Simulation summary

formula & space group & method & integrated solar absorptance A$_{sol}$ of an optically flat surface [%] & −Re(ε)/Im(ε) at a wavelength of 555 nm & R(555 nm) [%] & visible light transmittance of a film 10 nm thick [%] & polarization-dependent reflectance difference (555 nm) [points] \\
\hline
MgHg & Pm-3m & r2SCAN meta-GGA & 9 & 4.29 & 92 & 35 & 0 \\